DFT results

[r²SCAN with a full core hole] low-density a-InGaZnO₄ (ρ = 5.24 g/cm³), O atom (neighbours Zn at 1.88 Å (which has 3 O), Zn at 1.89 Å (4 O), Zn at 2.08 Å (4 O), In at 2.17 Å (5 O)), quenched sample no. 1, free of defects, convolved with a 1 eV broadening function, energies calibrated on the observed peak of ZnO (remark: such values missed their lab check; a learned potential made the glass): onset of the O K-edge absorption (where the cross-section reaches 0.25 Mb) = 532.44 eV, centroid of the O K-edge absorption (over 528 to 548 eV) = 538.57 eV, peak energy of the O K-edge absorption (1st of 2 peaks) = 534.2 eV, peak energy of the O K-edge absorption (2nd of 2 peaks) = 536.1 eV
[ωB97X-D3(BJ)] gaseous SiF3(NH2)⁻, doublet, anion of: aminotrifluorosilane (remark: the ion is at best metastable): highest Hirshfeld spin population on one F atom = 0.10, Hirshfeld spin population on the amido ligand = 0.06
[PBEsol ΔSCF on r²SCAN+rVV10 geometries] bare Mo(110), Sn atom (in C4H12N2Sn; bonded to 2 N, and to 4 Mo of the surface) of reacted Sn(NMe2)4 (split into C4H12N2Sn (on Mo) and 2 × C2H6N (on Mo)), coverage 0.89 per nm² (remark: not checked against measurements; other products may be lower): core-level Sn 3d5/2 binding-energy shift (relative to Sn bonded to 4 N in gaseous Sn(NMe2)4, after adding the adsorbate-free surface's work function) = -1.47 eV
[binary-encounter-Bethe (BEB) theory on Hartree-Fock orbitals with an ωB97M-V threshold] gaseous MnO2, name: manganese dioxide (remark: not checked against measurements; its ionization threshold is unsure; Hartree-Fock's electronic state may differ from DFT's): total electron-impact ionization cross section at 12 eV = 0.0534 Å², total electron-impact ionization cross section at 15 eV = 0.346 Å², total electron-impact ionization cross section at 20 eV = 1.23 Å², total electron-impact ionization cross section at 30 eV = 2.80 Å², total electron-impact ionization cross section at 50 eV = 4.41 Å², total electron-impact ionization cross section at 70 eV = 5.05 Å²
[PBEsol ΔSCF on r²SCAN+rVV10 geometries] SiO₂(101) (α-cristobalite, single SiOH: 4.9 nm⁻²), F atom (in a molecule with no bond to the surface; bonded to C; one of 3 alike) of intact adsorbed CF3COOH, surface coverage 0.61 nm⁻² (remark: its lab check passed, but had no case like this): core-level F 1s binding energy (from the vacuum level of the adsorbate-free surface, calibrated to one measured line) = 694.09 eV
[rev-vdW-DF2] the reaction Ir(CH2CHCH2)3* → Ir(CH2CHCH2)2(CH2CHCH)* + H* on Al/Ir-terminated IrAl(110) (remark: this method missed its lab check; the barrier may be too low, as DFT didn't follow the whole path): activation barrier from the adsorbed reactant = 0.29 eV, energy of the transition state relative to the gas-phase reactant = -0.44 eV
[PBE0-D3(BJ)//ωB97X-D3(BJ)] reaction PbS₂(g) + e⁻ → PbS⁻(g) + S(g) (remark: not checked against measurements): thermochemical threshold energy at 0 K = 0.73 eV
[DFT (PBEsol)] Sc-Ta co-doped Pbcn Hf₀.₅Zr₀.₅O₂ (6.25 cat.% Sc, 6.25 cat.% Ta), fully relaxed, single Hf₁₄Zr₁₄Sc₂Ta₂O₆₄ SQS (remark: not checked against measurements): energy relative to the polar Pca21 phase = 71.0 meV per formula unit